Simulation summary

DFT-LDA gives rhombohedral SrPtAuZn (R3m, #160) a density of states within about 0.2 eV of the Fermi energy of 0.312 states/eV per atom and a mean Fermi velocity ⟨vF⟩ of 6.797 10⁵ m/s.
AM05 gives MoCu4 (R-3m) a density of states within about 0.2 eV of the Fermi energy of 0.505 states/eV per atom.
HSE06 hybrid DFT gives hexagonal La2Cu2GeSn (P-6m2, #187) a density of states within about 0.2 eV of the Fermi energy of 0.243 states/eV per atom.
OFR2 gives tetragonal ScTiAg8 (P4/m, #83) a density of states within about 0.2 eV of the Fermi energy of 0.291 states/eV per atom.
r2SCAN meta-GGA gives hexagonal SrPdAg (P-6m2, #187) a density of states within about 0.2 eV of the Fermi energy of 0.302 states/eV per atom, a mean Fermi velocity ⟨vF⟩ of 8.738 10⁵ m/s, a direction-averaged Drude plasma frequency of 4.894 eV, a basal-plane Drude plasma energy ħω_p of 5.442 eV, an ωp ∥ c of 3.553 eV and a ⟨ρλ⟩ (orientational average) of 17.68 10⁻¹⁶ Ω m².
r2SCAN meta-GGA gives ReAlB4 (P6/mmm) a density of states within about 0.2 eV of the Fermi energy of 0.305 states/eV per atom.
SCAN predicts that ZrPdGe (P-6m2) has a density of states within about 0.2 eV of the Fermi energy of 0.381 states/eV per atom and a mean Fermi velocity ⟨vF⟩ of 5.260 10⁵ m/s.
sX-LDA predicts that trigonal Sc3Te2Se (P-3m1, #164) ([0001] axis strained by -4.5%, remaining dimensions unchanged) has a density of states within about 0.2 eV of the Fermi energy of 0.524 states/eV per atom.
DFT (PBEsol) predicts that BAl3SbAs3 (P3m1) has a density of states within about 0.2 eV of the Fermi energy of 0.118 states/eV per atom, an isotropic shear modulus μ (Hill approximation) of 34.99 GPa, a Young's modulus (Voigt–Reuss–Hill average) of 90.15 GPa, a single-crystal elastic constant C11 of 111.0 GPa, a single-crystal elastic constant C12 of 48.38 GPa and a single-crystal elastic constant C13 of 38.42 GPa.
HSE06 hybrid DFT predicts that tetragonal SrPt2ZnAl (I-4m2, #119) has a density of states within about 0.2 eV of the Fermi energy of 0.322 states/eV per atom.
r2SCAN meta-GGA predicts that orthorhombic Fe2Pd4CuPt (Cmmm, #65) (P = 8 GPa) has a density of states within about 0.2 eV of the Fermi energy of 0.494 states/eV per atom, a spin polarization ratio near the Fermi energy of -37.09 % and a largest local magnetic moment (spin contribution) of 3.500 Bohr magnetons.
PBEsol+SOC predicts that B11 TiAu (P4/nmm, #129) has a density of states within about 0.2 eV of the Fermi energy of 0.536 states/eV per atom.